We ran r2SCAN ΔSCF on r2SCAN+rVV10 geometries on a surface Zr atom (bonded to 6 O, and to O of the adsorbate; 1.5 Å below the adsorbate-free surface's top heavy atom) beside the adsorbed product of the step O-Zr(NEtMe)3* + H2O → O-Zr(NEtMe)2(OH)* + HNEtMe (earlier: Zr(NEtMe)4 binds at O-H and loses NEtMe as HNEtMe) on hydroxylated m-ZrO₂(-111) slab with 4.5 bridge-bonded OH per nm² of surface (coverage 0.75 per nm²) (remark: its lab check passed, but had no case like this; its calibration, in a metal, may not carry over; the product may have lower forms; less sure for a transition metal in a compound) and found that its Zr 3d5/2 binding energy (referenced to the vacuum level of the adsorbate-free surface, calibrated to one measured line) is 186.11 eV.